Computed values

1. Nb$_{2}$WMo$_{8}$ in C2/m, No. 12, (001) surface, 20.4 Å slab: HSE06 hybrid DFT (remark: doubtful: it includes the strain energy of another functional's geometry) surface energy 3.5 J m-2
2. MgFeAlO4 in Imma: GGA-PBEsol (remark: not the ground state) bulk modulus K 185 GPa
3. YRhBi$_{2}$ in C2/m, No. 12, Ag on the Rh site, on 1 of 8 sublattice sites: PET-OMat-S (machine-learned potential) substitutional energy 0.8 eV
4. K2Na2HgAs2 in R-3m: r²SCAN+D4+SOC atomic volume 33 Å³/atom
5. Sc$_{3}$SeS$_{2}$ in Immm, No. 71, (001) surface, 11.1 Å slab: optB86b-vdW (remark: doubtful: it includes the strain energy of another functional's geometry) surface energy 1.4 J m-2
6. CrRu$_{5}$Al$_{4}$ in P4/mmm, No. 123: GGA-PBEsol net spin moment 0.1 Bohr magnetons per atom
7. HfV$_{2}$P in Cmcm, No. 63: r2SCAN meta-GGA lattice parameter a 3.352 Å, b-axis lattice constant 9.535 Å, lattice constant c 7.429 Å
8. Ni2AuIn in P6mm: GGA-PBEsol heat of formation 0.0 eV atom⁻¹